Computed values

1. TaAlPb<sub>2</sub>O<sub>6</sub> [P4/mmm]: LDA ΔE<sub>f</sub> -2.6 eV/atom
2. In<sub>6</sub>As<sub>5</sub>Sb [Pm]: LDA (remark: doubtful: it includes the strain energy of another functional's geometry) ΔE<sub>f</sub> -0.2 eV/atom
3. Ag2Ga [P-62m]: SevenNet-l3i5 (machine-learned potential) ΔE<sub>f</sub> -0.1 eV/atom
4. GaOsCa<sub>2</sub>O<sub>6</sub> [Fm-3m]: r²SCAN (remark: not the ground state) ΔE<sub>f</sub> -2.2 eV/atom